- amorphous InGaZnO4, O atom (bonded to 2 In and 1 Zn; to 2 In, 1 Ga and 1 Zn without the defect; 2.51 Å from the defect) at an O vacancy (charge +2; the missing O was bonded to 2 In and 2 Ga; nearest metals Ga at 2.2 Å, In at 2.3 Å, Ga at 2.3 Å, In at 2.7 Å and Zn at 3.0 Å): r²SCAN (remark: such values missed their lab check; a learned potential made the glass; includes a lasting rearrangement of the glass) quadrupole coupling C_Q of ¹⁷O 5.13 MHz, field-gradient asymmetry η 0.28
- a stack of amorphous Al2O3 between W(110) electrodes with 6.2 more O per nm², interface 1: r²SCAN (remark: one small model of the interface; the same calculation in HSE06 failed its lab check on electron barriers) hole barrier from the Fermi level to the oxide's VBM 3.26 eV
- Ca:HfO2 in the antipolar Pbca phase, 3.12 cation% Ca, with compensating V_O on 1.56% of O sites, clamped to the polar phase's (001) plane at +1% biaxial strain, in its own lowest orientation, one quasi-random Hf31CaO63 cell: PBEsol (remark: not checked against measurements) energy relative to the polar Pca21 film -19.1 meV per formula unit
- pristine Mo(110), reaction Hf(NMe2)4 → Hf(NMe2)3* + NMe2* (Hf(NMe2)4 = tetrakis(dimethylamido)hafnium) at a full inhibitor layer of butanal (bound by butanal → C4H7O* + ½ H2; 5.9 per nm²), less one molecule per cell,, 1.54 nm² cell: optB88-vdW//r2SCAN+rVV10 (remark: not checked against measurements; from a constrained structure, not a true saddle) transition-state energy (relative to the separated reactants) 4.22 eV, activation barrier (from the adsorbed state) 5.16 eV, shift of the transition-state energy by the inhibitor (inhibited less uninhibited surface, each at its best site) 6.98 eV
- model 2 of an O vacancy with added 2 H near the a-SiO2/a-InGaZnO4 interface, 3.2 Å into the amorphous InGaZnO4 from interface 1: HSE06 (remark: one site in one model; the passivant doesn't stay bonded at the defect; the defect moves or rebonds away from this site; an unsure charge correction; its depth differs with its charge; not checked against measurements) binding energy (positive if bound) relative to 2 separate atoms of interstitial H 5.0 Å into the amorphous InGaZnO4 (Fermi level at the CBM of amorphous InGaZnO4) 0.51 eV
- polar orthorhombic (Pca2_1) HfO2, La on 12.5% of cation sites, Ge on 6.25% of cation sites, compensating O vacancies on 3.12% of O sites, stress-free, one quasi-random Hf26La4Ge2O62 cell: PBEsol (remark: not checked against measurements; the polar phase is strongly distorted) calculated band gap (counting any defect levels) 3.70 eV
- gaseous Sn(NEtMe)2, name: bis(ethylmethylamido)tin: binary-encounter-Bethe (BEB) theory on Hartree-Fock orbitals with an ωB97M-V threshold (remark: not checked against measurements) electron-impact ionization rate coefficient (Maxwellian electrons, kT = 2 eV) 1.1e-15 m³/s, electron-impact ionization rate coefficient (Maxwellian electrons, kT = 3 eV) 6.8e-15 m³/s, electron-impact ionization rate coefficient (Maxwellian electrons, kT = 5 eV) 3.8e-14 m³/s, electron-impact ionization rate coefficient (Maxwellian electrons, kT = 10 eV) 1.8e-13 m³/s
- amorphous In-Zn-O with In:Zn = 1:1, Zn atom (bonded to 4 O; to 5 O without the defect; 2.45 Å from the defect) at an O vacancy holding one H (charge -1; as H on metal; the missing O was bonded to 1 In and 3 Zn; nearest metals Zn at 1.8 Å, Zn at 2.1 Å, In at 2.2 Å, Zn at 2.4 Å and Zn at 3.3 Å): r²SCAN (remark: not checked against measurements; a learned potential made the glass; it may ionize in a larger cell; metals trap two of the electrons, and in HSE06 such forms are almost never as stable as charge +1; without the cell's charged background, about 0.2 eV higher per unit of positive charge; with the core hole its sign may differ) initial-state Zn 1s binding-energy shift (relative to its element's mean in the defect-free film) 0.59 eV, initial-state Zn 1s binding-energy shift (relative to the same atom without the defect) 0.37 eV
- gaseous PtH, name: platinum monohydride: r2SCAN-D4//ωB97X-D3(BJ) (remark: not checked against measurements; includes a large, rough spin-orbit shift) vertical electron affinity 1.50 eV, adiabatic electron affinity 1.50 eV, anion vertical detachment energy 1.50 eV
- gas-phase dissociation RuCpMe → RuCp + CH3: CCSD(T)//ωB97X-D3(BJ) (remark: not checked against measurements; some of this molecule's thresholds have a large triples correction) bond dissociation energy at 0 K 3.06 eV
- Cl-terminated Ge(111) with one Cl per top-layer Ge atom, etch step (*Ge)3GeCl + H(g) → (*Ge)2GeHCl + *Ge• (H• breaking the Ge-Ge back bond), 1.25 nm² cell: RPBE//r2SCAN+rVV10 (remark: r2SCAN+rVV10 missed its lab check on barriers; semilocal DFT tends to lower or remove radicals' barriers; the saddle may be that of another motion) activation barrier (from the adsorbed state) 0.32 eV, transition-state energy (relative to the separated reactants) 0.37 eV, overall barrier (largest rise from any state to a later one) 0.37 eV
- amorphous Ga2O3, O atom (bonded to 3 Ga; 1.67 Å from the defect) at interstitial H (charge -1; as a hydroxyl; nearest metals Ga at 2.4 Å, Ga at 2.7 Å, Ga at 2.8 Å, Ga at 2.9 Å and Ga at 3.1 Å): HSE06 on r2SCAN geometries (remark: such values missed their lab check; a learned potential made the glass; metals trap two of the electrons, and in HSE06 such forms are almost never as stable as charge +1) quadrupole coupling C_Q of ¹⁷O 4.73 MHz
- gaseous AlH2(AsH3), name: (arsine)dihydridoaluminium: binary-encounter-Bethe (BEB) theory on Hartree-Fock orbitals with an ωB97M-V threshold (remark: not checked against measurements) electron-impact ionization rate coefficient (Maxwellian electrons, kT = 2 eV) 1.3e-15 m³/s, electron-impact ionization rate coefficient (Maxwellian electrons, kT = 3 eV) 6.1e-15 m³/s, electron-impact ionization rate coefficient (Maxwellian electrons, kT = 5 eV) 2.5e-14 m³/s, electron-impact ionization rate coefficient (Maxwellian electrons, kT = 10 eV) 9.6e-14 m³/s
- one Ni atom on free-standing graphene with a single C vacancy under 6% biaxial tensile strain: rev-vdW-DF2 on r2SCAN+rVV10 geometries (remark: the same calculation in r2SCAN+rVV10 missed its lab check; the saddle is unconfirmed) energy relative to the free atom (at the transition state for passing through) -6.98 eV, energy relative to an adatom on the pristine sheet (at the transition state for passing through) -4.82 eV
- α-Al2O3 (space group R-3c), Si on O's site, charge +4, Si relaxed off the site, like an interstitial beside a vacancy, no free-carrier scattering, 1e20 defects/cm³: PBEsol (partly with r2SCAN force constants) + T-matrix and Boltzmann transport (remark: the same calculation in r2SCAN missed its lab check on dopants that give free carriers) mean phonon-defect scattering rate from the mass change alone (2 THz) 0.016 ns⁻¹, mean phonon-defect scattering rate from the mass change alone (3 THz) 0.087 ns⁻¹, mean phonon-defect scattering rate from the mass change alone (4 THz) 0.30 ns⁻¹, mean phonon-defect scattering rate from the mass change alone (6 THz) 2.3 ns⁻¹, mean phonon-defect scattering rate from the mass change alone (8 THz) 7.7 ns⁻¹, mean phonon-defect scattering rate from the mass change alone (12 THz) 23 ns⁻¹
- zinc-blende boron phosphide (space group F-43m, cubic), interstitial magnesium, charge +2, no free-carrier scattering, 1e20 defects/cm³: HSE06 (partly with r2SCAN force constants) + T-matrix and Boltzmann transport (remark: the same calculation in r2SCAN missed its lab check on dopants that give free carriers; from a small supercell, whose images affect the defect strongly) lattice thermal conductivity at 200 K 440 W/(m K), lattice thermal conductivity at 400 K 196 W/(m K), lattice thermal conductivity at 600 K 136 W/(m K)